Simulation summary

N_O with added H near the a-SiO2/a-InGaZnO4 interface, 6.5 Å into the amorphous InGaZnO4 from interface 1 / TASK (remark: one site in one model; shallow levels aren't counted; the passivant doesn't stay bonded at the defect; includes a wider rearrangement of the stack; a more oxidized form may be more stable) / stable charge state at the VBM of amorphous InGaZnO4 6 e / q at EF = E_CBM of amorphous InGaZnO4 0.00 e
O-site N near the a-Al2O3/a-InGaZnO4 interface, 6.6 Å into the amorphous InGaZnO4 from interface 2 / TASK (remark: one site in one model; shallow levels aren't counted; includes a wider rearrangement of the stack; a more oxidized form may be more stable) / stable charge state at the VBM of amorphous InGaZnO4 5 e / q at EF = E_CBM of amorphous InGaZnO4 -1 e